Simulation summary

We ran LAK on tetragonal BaPtN in P42/mmc and found that its N(E) within ~0.2 eV of EF is 0.285 states/eV per atom.